Simulation summary

Calculations on LiScSTe [P3m1] with HSE06 yield a calculated E_gap of 1.79 eV.